| Crystal | System | Functional | Remark | Result |
|---|---|---|---|---|
| a-In2O3 | O atom (bonded to 4 In at 2.06 to 2.45 Å) (the lower in coupling of 2 such), quenched sample no. 2, free of defects | r2SCAN meta-GGA | such values missed their lab check; a learned potential made the glass | C_Q(¹⁷O) 1.33 MHz; EFG asymmetry parameter η 0.56 |
| clean NiAl(110) | surface Ni atom (bonded to 6 Al and 4 Ni, and to Ti of the adsorbate; 0.1 Å below the adsorbate-free surface's top heavy atom) beside intact adsorbed TiI4, adsorbed at an areal density of 1.08/nm² | r2SCAN+rVV10 | at best metastable, as a reacted form is lower | smallest bond length d(Ni–Al) 2.43 angstrom; largest bond length d(Ni–Al) 2.51 angstrom; Ni-Ni bond length (min) 2.81 angstrom; maximum bond distance r_max(Ni–Ni) 2.83 angstrom; surface–adsorbate Ni–Ti bond length 2.26 angstrom |